DFT results

compound, space group, system, theory, remark, surface energy [J/m2]
CdEuPb(11-20) surface, #186, 5.0 Å slab, PET-OMat-S (machine-learned potential), -, 0.57
AuAgSb, F-43m, "(110) surface, 4.5 Å film", HSEsol, doubtful: it includes the strain energy of another functional's geometry, 0.73
In3MgSr(100) surface, #119, 9.3 Å slab, HSE06 hybrid DFT, doubtful: it includes the strain energy of another functional's geometry, 0.72
Ir2NbSb2Y(010) surface, #31, 9.0 Å slab, PET-MAD-S 1.6+D3(BJ) (machine-learned potential), -, 1.45
PtPu2(001) surface, #62, 9.2 Å slab, MACE-MPA-0 (machine-learned potential), -, 0.95
NbRuTa2(110) surface, #225, 11.3 Å slab, r²SCAN+SOC, -, 2.71
MgTaIrZn, F-43m, "(110) surface, 17.7 Å film", MACE-MPA-0 (machine-learned potential), -, 1.46
O6Pb2RuSr(001) surface, #14, 12.4 Å slab, SevenNet-l3i5 (machine-learned potential), -, 0.48